Computed values

A substitutional Be impurity at the Al site (Be_Al) in AlN (charge 0, spin 1/2, about C3v symmetry, nucleus: Al with 4 N at 1.89 to 1.90 Å, 2.83 Å from the atom with the most spin) was studied in DD-PBE0 on HSE06 geometries, where its quadrupole coupling eQVzz/h of ²⁷Al equals 1.52 MHz and its net spin on the atom (in its Voronoi cell) equals -0.003 electrons.